Crystal & Space group & System & Functional & Remark & Result \\
\hline
non-crystalline In–Ga–Zn oxide with [In]:[Ga]:[Zn] = 4:2:3 & - & O atom (bonded to 3 In and 1 Zn; 2.65 Å from the defect) at interstitial H (charge -1; as H on metal; nearest metals Ga at 1.6 Å, Zn at 2.0 Å, In at 2.7 Å, Zn at 3.0 Å and Zn at 3.3 Å) & LAK on r2SCAN geometries & such values missed their lab check; a learned potential made the glass; usually not the lowest form at this charge & quadrupole coupling C_Q of ¹⁷O 2.30 MHz \\
Hf$_3$Al$_2$ & P4$_2$/mnm, No. 136 & - & RPBE//rev-vdW-DF2 & not checked against measurements & harmonic free energy of formation at 200 °C -0.322 eV/atom; harmonic free energy of formation at 300 °C -0.320 eV/atom; harmonic free energy of formation at 400 °C -0.317 eV/atom \\
H adatom on Mo(110) already carrying 1.8 CH$_2$CHCH$_2$ species/nm² & - & simulation cell of 1.12 nm² in the surface plane & r2SCAN+rVV10//rev-vdW-DF2 & the same calculation in rev-vdW-DF2 missed its lab check on clean surfaces & formation energy (against H2(g)) -0.86 eV; change in adsorption energy from the clean surface (positive if weaker) -0.05 eV \\
amorphous SiO2 of ordinary density, built by bond switching & - & one He atom, at one cell's bottleneck, in a ring of 9 Si and 9 O atoms, centred 2.1 Å from the nearest atom of the undisturbed glass, closest contact He to O 2.32 Å & transition-state theory on r2SCAN+rVV10 & this method missed its lab check on average over such films; the glass is a bond-switching model; uncertain by an order of magnitude or more; this model of silica is too open, and so too permeable & log10 of the permeability in mol/(m s Pa) (that cell's, dilute gas, 25 °C) -17.8; log10 of the permeability in mol/(m s Pa) (that cell's, dilute gas, 200 °C) -16.0; log10 of the permeability in mol/(m s Pa) (that cell's, dilute gas, 400 °C) -15.1; log10 of the permeability in mol/(m s Pa) (that cell's, dilute gas, 900 °C) -14.1 \\
gaseous SbH2(OMe) & - & name: dihydrido(methoxo)antimony & r2SCAN-D4//ωB97X-D3(BJ) & not checked against measurements & vertical ionization energy 9.62 eV; adiabatic ionization energy 8.85 eV; adiabatic electron affinity 0.18 eV; anion vertical detachment energy 0.58 eV \\
clean (111)-oriented copper surface & - & one impact of a neutral 50 eV Ar atom, incident along the normal, aimed at a point 0.1 Å from the middle of the widest gap between the top atoms, on a line that passes 1.36 Å from Cu at the top and 1.47 Å from Cu at the top, slab at 0 K & r2SCAN molecular dynamics & one trajectory, not a mean & kinetic energy of the atoms that stay (at the run's end, after 411 fs) 7.25 eV; gain in potential energy (at the run's end, after 411 fs) 13.89 eV; energy carried off by the damping that stands for the surrounding solid (at the run's end, after 411 fs) 25.78 eV \\
dissociation of SiClOCH(CH$_2$N(CH$_3$)$_2$)(CH$_3$)* into SiOCH(CH$_2$N(CH$_3$)$_2$)(CH$_3$)* and Cl* on Ni-terminated δ-Ni$_2$Si(100) (cell axes b < a < c) & - & - & harmonic transition-state theory on r2SCAN+rVV10//rev-vdW-DF2 & the same calculation in rev-vdW-DF2 missed its lab check on barriers; the barrier may be far too high, as the path may not begin at the reactant's lowest pose & log10 of the forward rate constant in s⁻¹ (200 °C) 8.4; log10 of the forward rate constant in s⁻¹ (300 °C) 9.1; log10 of the forward rate constant in s⁻¹ (400 °C) 9.7; log10 of the backward rate constant in s⁻¹ (300 °C, per site at unit coverages) 7.8 \\
3C-carborundum & - & substitutional Pd on the Si site & HSE06 & - & highest stable charge 2 e; lowest stable charge -1 e \\